First-principles data

When the reaction O-SiH2(NMe2)* + H2O → O-SiH2(OH)* + HNMe2 (co-reactant's ligand exchange; following O-H* + SiH2(NMe2)2 → O-SiH2(NMe2)* + HNMe2; the grafted Si is bonded to one O of the surface) on α-cristobalite SiO2(101) surface with 4.9 single silanol groups/nm² (1.63 nm² cell) is calculated with transition-state theory on HSE06-D3(BJ)//r2SCAN+rVV10 with a CCSD(T) cluster correction (remark: r2SCAN+rVV10 missed its lab check on barriers), the log10 of the first-order rate constant in s⁻¹ for barrier crossing from the adsorbed state at 300 °C is 4.9 and the log10 of the first-order rate constant in s⁻¹ for barrier crossing from the adsorbed state at 400 °C is 5.8.